Calculated properties

| Formula | Symmetry | System | Theory | Remark | Result |
|---|---|---|---|---|---|
| Pt | Fm-3m | free-standing 1.13 nm thick (111) film, 5 atomic layers, with 7.5 H atoms/nm² adsorbed in an ordered layer on the top face, 300 K, current along [10-1], by projection on atomic spheres | DFT (PBEsol) | - | G_ads/G_total (ballistic, adsorbed H) 0.1 %; layer-resolved ballistic conductance fraction (layer 1 from the top) 14.8 %; layer-resolved ballistic conductance fraction (layer 2 from the top) 20.4 %; layer-resolved ballistic conductance fraction (layer 3 from the top) 21.4 %; layer-resolved ballistic conductance fraction (layer 4 from the top) 23.6 %; layer-resolved ballistic conductance fraction (layer 5 from the top) 19.7 % |
| titanium disilicide | Fddd, no. 70 | free-standing 0.87 nm thick (111) film, shortest axis a, longest axis c, slab of 14 atomic planes terminated by Si on both sides, cut 0.28 Å above the next Si plane, top face carrying an ordered H layer at 4.4 atoms nm⁻², at 300 K with current in the [1-10] direction, resolved by projection onto atom-centred spheres | r2SCAN meta-GGA | - | ballistic conductance projected onto layer 6 from the top (Si), normalised to the total 1.4 %; ballistic conductance projected onto layer 7 from the top (Si), normalised to the total 2.0 %; ballistic conductance projected onto layer 8 from the top (Si), normalised to the total 2.2 %; ballistic conductance projected onto layer 9 from the top (Si), normalised to the total 1.9 %; ballistic conductance projected onto layer 10 from the top (Ti), normalised to the total 20.6 %; ballistic conductance projected onto layer 11 from the top (Ti), normalised to the total 20.4 % |
| Os₂Al₃ | I4/mmm, no. 139 | free-standing 1.76 nm thick (110) film, 8-layer slab at 300 K, current in the [1-10] direction, from site projections within atomic spheres | r2SCAN meta-GGA | - | G_layer/G_total (ballistic, layer 1 from the top, Al/Os) 22.6 %; G_layer/G_total (ballistic, layer 2 from the top, Al/Os) 10.1 %; G_layer/G_total (ballistic, layer 3 from the top, Al/Os) 8.3 %; G_layer/G_total (ballistic, layer 4 from the top, Al/Os) 9.0 % |
| molybdenum disilicide | I4/mmm, no. 139 | free-standing 1.19 nm thick (101) film, 12 atomic layers thick, terminated on each side by Si 0.99 Å above the next Mo plane before relaxation, ordered top-side N adsorption at 7.4×10¹⁴ atoms/cm², [010] transport at 300 K, resolved by projection onto atom-centered spheres | r2SCAN meta-GGA | partly reconstructed from the ideal cut | G_ads/G_total (ballistic, adsorbed N) 3.5 %; ballistic conductance projected onto layer 1 from the top (Si), normalised to the total 0.9 %; ballistic conductance projected onto layer 2 from the top (Mo), normalised to the total 26.7 %; ballistic conductance projected onto layer 3 from the top (Si), normalised to the total 1.2 %; ballistic conductance projected onto layer 4 from the top (Si), normalised to the total 1.0 %; ballistic conductance projected onto layer 5 from the top (Mo), normalised to the total 9.6 % |